With HSE06 + transition-state theory with a kT/h prefactor, we obtain for a regular Si-O bond near the interface of nitrided SiO2 on Si0.75Ge0.25(110) strained to Si (0.0 Å into the amorphous SiO2 from interface 1, total charge 0, reaction: among the atoms of Si-O + H2, a step that breaks H-H and forms Si-H and O-H) (remark: one path at one site in one model; a more direct path may be much lower; not checked against measurements) a log10 of the zero-point-corrected forward rate per second (at 125 °C) of -8.9, a log10 of the zero-point-corrected forward rate per second (at 400 °C) of 0.2, a log10 of the zero-point-corrected reverse rate per second (at 125 °C) of 7.1 and a log10 of the zero-point-corrected reverse rate per second (at 400 °C) of 9.7.
With HSE06 + transition-state theory with a kT/h prefactor, we obtain for an O-vacancy center near the interface of a nitrided SiO2 gate dielectric on polar-oriented 4H-SiC (5.6 Å into the amorphous SiO2 from interface 1, the Si face, (0001), of 4H-SiC against nitrided SiO2, total charge +1, reaction: Si-H-Si → Si-Si + H on a nearby anion) (remark: one path at one site in one model; not checked against measurements) a log10 of the zero-point-corrected forward rate per second (at 125 °C) of -18.5, a log10 of the zero-point-corrected forward rate per second (at 400 °C) of -5.5, a log10 of the zero-point-corrected reverse rate per second (at 125 °C) of -11.9 and a log10 of the zero-point-corrected reverse rate per second (at 400 °C) of -1.5.
Calculations on a regular Hf-O bond near the interface of orthorhombic HfO2(100) on amorphous SiO2 (0.6 Å into the orthorhombic HfO2 from interface 1, total charge 0, reaction: Hf-O + H2 → Hf-H + H-O) with HSE06 + transition-state theory with a kT/h prefactor (remark: one path at one site in one model; not checked against measurements) yield a log10 of the zero-point-corrected forward rate per second (at 125 °C) of -8.2, a log10 of the zero-point-corrected forward rate per second (at 400 °C) of 0.7, a log10 of the zero-point-corrected reverse rate per second (at 125 °C) of 3.0 and a log10 of the zero-point-corrected reverse rate per second (at 400 °C) of 7.3.
With HSE06 + transition-state theory with a kT/h prefactor, we obtain for a Si dangling bond (backed by two Si and one O) near the interface of SiO2 on Si(001) (model 3) (0.7 Å into the Si from interface 2, total charge +1, reaction: Si-H + H in a bond of the channel → bare Si + H2) (remark: one path at one site in one model; the H2 is bound to the site; this method missed its lab check) a log10 of the zero-point-corrected forward rate per second (at 125 °C) of 0.7, a log10 of the zero-point-corrected forward rate per second (at 400 °C) of 5.9, a log10 of the zero-point-corrected reverse rate per second (at 125 °C) of 5.3 and a log10 of the zero-point-corrected reverse rate per second (at 400 °C) of 8.6.